Computed values

## monoclinic IrCo2Ni8 (C2/m), uniaxial [010] strain of -1%
GGA-PBEsol results
magnetic moment: 0.78 μB per atom

## HfIrPd (Cmcm)
GGA-PBEsol results
density of states within about 0.2 eV of the Fermi energy: 0.554 states/eV per atom
G_H: 64.32 GPa
Young's modulus E in the Hill approximation: 175.4 GPa
ν_H: 0.363
longitudinal acoustic velocity (polycrystalline average): 4.340 km s⁻¹
S-wave velocity of the polycrystalline material: 2.010 km s⁻¹